* Eu2Si (space group Pnma): hybrid DFT (HSE06) computed band-gap energy 0.00 eV
* Sr3Au2Ge4 (space group C2/m): DFT (r2SCAN) colour parameter L* 72, colour parameter a* -2, CIE b* 1, chroma in the CIE L*a*b* colour space 2
* PbPmInBr6 (space group P-31c, no. 163): r²SCAN+rVV10 shifted to the HSE06 gap static index of refraction (electronic only) 2.05, electronic dielectric constant 4.21, optical constant n at 589 nm 2.15, optical birefringence (λ → ∞) 0.043, Δn at 589 nm 0.048, V-number 14
* K2MgZn3F12 (space group R-3m): DFT (r2SCAN) maximum ρλ over the transport axes 125 ×10⁻¹⁶ Ω m², spin polarization of the current -100 %
* Mg2Pd5Si3 (space group Cmc21): DFT (r2SCAN) computed band-gap energy 0.00 eV
* SrCaNiGa (space group R3m, no. 160): r²SCAN+rVV10 ε2^inter(0.5 eV) 63, ε2^inter(0.75 eV) 21, ε2^inter(1 eV) 15, ε2^inter(1.25 eV) 16, ε2^inter(1.5 eV) 12, ε2^inter(2 eV) 7.9
* SrZn11Ga (space group C2/m, no. 12): DFT (r2SCAN) ε1 at 633 nm -25, ε2 at 633 nm 37
* (PH4)(HI2) (space group Cm, no. 8): r²SCAN with spin–orbit coupling valence-band spin splitting Δv 88 meV, SOC-induced conduction-band spin splitting 0.00 meV, linear spin-splitting coefficient of the conduction band 0.13 eV Å
* La8CuGa2 (space group C2/m, no. 12): DFT (r2SCAN) n(La 5d) per atom summed over filled states 2.3, EF-referenced center of mass of the occupied La 5d partial DOS -1.25 eV, n(La 4f) per atom summed over filled states 0.1, EF-referenced center of mass of the occupied La 4f partial DOS -0.87 eV, n(Cu 3d) per atom summed over filled states 9.6, EF-referenced center of mass of the occupied Cu 3d partial DOS -3.27 eV
* Ca4Sb2Te (space group I-42d): r²SCAN+rVV10 average Bader charge of Ca 1.40 e, average Bader charge of Sb -2.03 e, average Bader charge of Te -1.55 e
* Ag2Ga2TeSe3 (space group C2, no. 5): r²SCAN+rVV10 Pugh ratio (K/G) 3.59, compressional wave velocity 3.65 km s⁻¹, transverse speed of sound 1.64 km s⁻¹, vm 1.85 km s⁻¹, θ_Debye 187 K, minimum phonon thermal conductivity 0.44 W/mK
* Hf2VNi9 (space group P4/mmm, no. 123): DFT (r2SCAN) ΔHf -0.35 eV atom⁻¹